First-principles data

Formula	Space group	Case	Method	Remark	Result
HfSi2	Cmcm, orthorhombic	isolated 1.89 nm thick (110) slab, 32 atomic layers, both faces Si-terminated and cut 0.38 Å above the next Si layer	RPBE on rescaled r²SCAN geometries	-	DOS at E_F 0.276 states/(eV atom)
AlN	-	C_N–Ge_Al center, charge -1, spin 1/2, about Cs symmetry, nucleus: Al with 4 N at 1.87 to 1.91 Å, 2.95 Å from the atom with the most spin, mean of 2 alike	HSE06	this charge is never the stable one	e²qQ/h of ²⁷Al -3.58 MHz; asymmetry of the EFG tensor 0.37; net spin within the atom's Voronoi cell 0.032 electrons; s contribution to the site's PAW-sphere spin magnetisation -0.001 electrons; atomic d spin population ρ_d (PAW sphere) 0.003 electrons
beta-Ga2O3	-	Ge_Ga–Ti_Ga center, charge +1, spin 1/2, on the Ga site with 4 O at a mean 1.84 Å and the Ga site with 6 O at a mean 2.00 Å, about C1 symmetry, nucleus: Ga with 6 O at 1.93 to 2.07 Å, 3.05 Å from the atom with the most spin	PBEsol on HSE06 geometries	rough, as it's sensitive to the k-mesh; the isotropic part lacks core polarization	gallium-69 contact hyperfine constant 304 MHz; Ga-69 dipolar hyperfine constant A_dip (A∥ = A_iso + 2A_dip) 1.23 MHz
In-Ga-Zn oxide (amorphous, 2:1:2 metal atomic ratio)	-	O atom (bonded to 1 In, 1 Ga and 2 Zn; to 1 Ga and 2 Zn without the defect; 2.81 Å from the defect) at interstitial H (charge -1; as H on metal; nearest metals Zn at 1.6 Å, Ga at 2.9 Å, In at 3.0 Å, Zn at 3.0 Å and In at 3.5 Å)	r²SCAN	not checked against measurements; a learned potential made the glass; usually not the lowest form at this charge; without the cell's charged background, about 0.2 eV higher per unit of positive charge; with the core hole its sign may differ	O 1s XPS binding energy shift (initial-state approximation) referenced to the mean of all O sites in the defect-free film 0.29 eV; initial-state O 1s core-level shift (CLS) from the same atom's binding energy in the pristine structure -0.08 eV